Calculated properties

Compound	Case	Method	Remark	Initial-state contribution to the Zn 1s binding energy shift from the average over Zn atoms in the defect-free film [eV]	Initial-state ΔBE(Zn 1s) vs. the same atom without the defect [eV]
amorphous 1:3:6 indium-gallium-zinc oxide	Zn atom (bonded to 4 O; 3.82 Å from the defect) at interstitial H (charge -1; as a hydroxyl; nearest metals Ga at 2.3 Å, Zn at 2.3 Å, Zn at 2.6 Å, Zn at 2.7 Å and Zn at 2.8 Å)	r2SCAN	not checked against measurements; a learned potential made the glass; metals trap two of the electrons, and in HSE06 such forms are almost never as stable as charge +1; without the cell's charged background, about 0.2 eV higher per unit of positive charge; with the core hole its sign may differ	0.43	0.05
amorphous In-Zn oxide (In:Zn = 1:2)	Zn atom (bonded to 4 O; 3.17 Å from the defect) at an O vacancy with one H 2.9 Å away (charge -1; as H on metal; the missing O was bonded to 4 Zn; the metals nearest to the vacant site are Zn at 1.5 Å, Zn at 1.6 Å, Zn at 1.8 Å, Zn at 2.3 Å and Zn at 3.2 Å)	r2SCAN	not checked against measurements; a learned potential made the glass; it may ionize in a larger cell; metals trap two of the electrons, and in HSE06 such forms are almost never as stable as charge +1; without the cell's charged background, about 0.2 eV higher per unit of positive charge; with the core hole its sign may differ	-0.18	-0.34